{"compound": "Ge vacancy near the SiO₂/relaxed Si₀.₂₅Ge₀.₇₅(001) interface", "system": "4.7 Å into Si₀.₂₅Ge₀.₇₅ from interface 2, local environment 3 Ge + 1 Si", "method": "HISS", "remark": "one site in one model; one charge is only metastable; a nearby site is lower; a lower state of another sort isn't counted; includes a wider rearrangement of the stack; the carrier is trapped on other atoms nearby; the same calculation in HSE06 missed its lab check", "transition level above valence band of Si0.25Ge0.75 (+1/0) [eV]": -0.10}